{"compound": "NbMo3C2N2", "space_group": "P3m1", "system": "+0.8% uniaxial strain along [11-20]", "method": "DFT-PBEsol", "mean strain normal to the load axis [%]": -0.172}
{"compound": "neodymium cuprate", "space_group": "I4/mmm, no. 139", "system": "under uniaxial strain of -0.75% in the [001] direction", "method": "DFT (LDA)", "mean strain normal to the load axis [%]": 0.136}
{"compound": "GaAl₂N₃", "space_group": "P3m1, no. 156", "system": "under uniaxial strain of +3% in the [0001] direction", "method": "DFT-PBEsol", "mean strain normal to the load axis [%]": -0.442}
{"compound": "Ta₃W₃N₄", "space_group": "P4mm, no. 99", "system": "under uniaxial strain of -1% in the [110] direction", "method": "DFT (r2SCAN)", "mean strain normal to the load axis [%]": 0.243}
{"compound": "PbSi₃C₄", "space_group": "P3m1, no. 156", "system": "under uniaxial strain of -0.75% in the [112̄0] direction", "method": "DFT-PBE", "mean strain normal to the load axis [%]": 0.118}
{"compound": "ZnSn₃O₄", "space_group": "I4mm, no. 107", "system": "under uniaxial strain of -1% in the [001] direction", "method": "PBE+D3(BJ)", "mean strain normal to the load axis [%]": 0.062}
{"compound": "Ba₃ZrHf₂O₉", "space_group": "P4/mmm, no. 123", "system": "under uniaxial strain of +3% in the [001] direction", "method": "DFT (LDA)", "mean strain normal to the load axis [%]": -0.549}
{"compound": "Mg2Zn3O5", "space_group": "I-4m2", "system": "-1.5% uniaxial strain along [001]", "method": "DFT-PBEsol", "mean strain normal to the load axis [%]": 0.639}
{"compound": "tantalum digermanide", "space_group": "P6₂22, no. 180", "system": "under uniaxial strain of +1.5% in the [0001] direction", "method": "DFT-PBEsol", "mean strain normal to the load axis [%]": -0.274}
{"compound": "Hg₂STe", "space_group": "P3m1, no. 156", "system": "under uniaxial strain of -2% in the [0001] direction", "method": "DFT-PBEsol", "mean strain normal to the load axis [%]": 0.664}
{"compound": "InGaAlN3", "space_group": "P3m1", "system": "+1.2% uniaxial strain along [11-20]", "method": "DFT-PBEsol", "mean strain normal to the load axis [%]": -0.315}
{"compound": "ScBi₂FeO₆", "space_group": "R3, no. 146", "system": "under uniaxial strain of +1.2% in the [0001] direction", "method": "DFT-PBEsol", "mean strain normal to the load axis [%]": -0.207}